Q: What does HSE06 give for Li2O (Fm-3m) (-4.5% biaxial strain in the (110) plane, other dimensions held)?
A: The theoretical minimum vertical band gap is 7.816 eV.

Q: What does DD-RSH-CAM give for AuCaF<sub>5</sub> (P-1, no. 2) ((001) biaxial strain, ε<sub>∥</sub> = +1%, ε<sub>⊥</sub> = 0)?
A: The theoretical minimum vertical band gap is 8.938 eV.

Task: estimate the HSE06 result for HP-Bi2O3 (P31c) (-0.8% biaxial strain in the (10-10) plane).
Answer: theoretical minimum vertical band gap 2.708 eV, elastic strain energy 0.597 meV per atom and mean in-plane stress σ<sub>∥</sub> (positive = tensile) -0.692 GPa
As measured, unstrained Bi2O3 (β, tetragonal, P-421c) has a band gap of 2.58 eV.

Task: estimate the MGGAC result for LaFClI (R3m, no. 160) ((0001) biaxial strain, ε = -1.5%).
Answer: theoretical minimum vertical band gap 3.607 eV

Task: estimate the r²SCAN result for elpasolite AlLiK<sub>2</sub>H<sub>6</sub> ((001) biaxial strain, ε<sub>∥</sub> = +1.6%, ε<sub>⊥</sub> = 0).
Answer: theoretical minimum vertical band gap 3.413 eV

Q: What does HSE06 give for Al3B2As5 (R3m) (on the lattice of Al3B2P5)?
A: The theoretical minimum vertical band gap is 1.734 eV.

Q: What does HSE12s give for Rb<sub>2</sub>TeO<sub>4</sub> (rubidium tellurate) (I-42m, no. 121)?
A: The theoretical minimum vertical band gap is 5.222 eV.

Task: estimate the HISS result for Ga3NP2 (Pmm2).
Answer: theoretical minimum vertical band gap 0.651 eV

Q: What does HSE06 give for rhombohedral aluminum carbide (strained +2.25% in shear between [1-100] and [0001])?
A: The theoretical minimum vertical band gap is 2.915 eV.

Task: estimate the TASK result for ordered Mg<sub>0.75</sub>Zn<sub>0.25</sub>O (Pmmm, no. 47) (under uniaxial strain of -3% in the [010] direction).
Answer: theoretical minimum vertical band gap 5.705 eV

Task: estimate the LDA+U result for Zr2TiSiO8 (Imm2).
Answer: theoretical minimum vertical band gap 2.375 eV

Task: estimate the HSE06 result for AgGaCl3Br (P1) (-1% uniaxial strain along [100]).
Answer: theoretical minimum vertical band gap 4.729 eV